First-principles data

Crystal & Theory & Remark & Formation energy per atom of monolayer 1 relative to the unstrained bulk metal (negative = wetting) [eV] & Layer-resolved formation energy per atom, ML 2, relative to unstrained bulk metal [eV] & Layer-resolved formation energy per atom, ML 3, relative to unstrained bulk metal [eV] & Excess surface energy of the monolayer-covered substrate over the bare substrate, bulk-metal reference [J m-2] & Binding energy per atom of the first monolayer relative to free atoms (positive = bound) [eV] & Energy per atom for the first ML to go subsurface, under the outermost substrate layer [eV] \\
\hline
coherently strained Au on Ta(110) & DFT (PBEsol) & the same calculation in r2SCAN+rVV10 missed its lab check on wetting & -0.80 & -0.15 & 0.08 & -1.68 & 4.53 & 1.07 \\
coherently strained W on Rh(111) & RPBE & the same calculation in r2SCAN+rVV10 missed its lab check on wetting & 0.39 & 0.38 & 0.48 & 0.98 & 7.26 & -0.97 \\
pseudomorphic Nb on Pt(110) & r2SCAN+rVV10 & this method missed its lab check on wetting; the program warned about an electronic state; the slab's magnetism may be an artefact & -1.10 & 0.34 & 0.08 & -1.62 & 7.86 & -1.04 \\
coherently strained Zn on Mo(110) & r2SCAN+rVV10 & this method missed its lab check on wetting & -0.75 & 0.01 & 0.05 & -1.71 & 2.43 & 1.35 \\